Calculated properties

r2SCAN+U predicts that clinopyroxene NaGe2VO6 has a mean atoms-in-molecules (AIM) basin volume for Na of 8.0 Å³, a mean atoms-in-molecules (AIM) basin volume for Ge of 7.6 Å³, a mean atoms-in-molecules (AIM) basin volume for V of 8.1 Å³ and a mean atoms-in-molecules (AIM) basin volume for O of 14.1 Å³.